## clean β-Si3N4(0001) surface, surface N atom (bonded to 2 Si, and to Si of the adsorbate; 0.1 Å below the adsorbate-free surface's top heavy atom) beside reacted SiMe3(NMe2) (split into C4H11NSi (on N and Si), H (on N) and CH3 (on Si)), areal coverage of 0.67 per square nanometer
PBEsol ΔSCF on r2SCAN+rVV10 geometries results
remark: its lab check passed, but had no case like this; the surface is metastable, as it has a lower form; other products may be lower
nitrogen 1s ionisation energy referred to the adsorbate-free surface's vacuum level after calibration against a single measured line: 403.56 eV
N 1s CLS relative to the substrate component: 0.75 eV

## amorphous SiO2 surface with OH at an areal density of 4.1 nm⁻², N atom (in C2H8NSi; bonded to 2 C and Si; accepting an H bond from O) of the adsorbed product of the step O-SiH(NMe2)2* → O-SiH2(NMe2)* + MeN=CH2 (earlier: SiH(NMe2)3 binds at O-H and loses NMe2 as HNMe2), areal coverage of 0.69 per square nanometer
r2SCAN ΔSCF on r2SCAN+rVV10 geometries results
remark: its lab check passed, but had no case like this; one small patch, and a learned potential made the glass; the surface is metastable, as it has a lower form; the product may have lower forms
nitrogen 1s ionisation energy referred to the adsorbate-free surface's vacuum level after calibration against a single measured line: 404.83 eV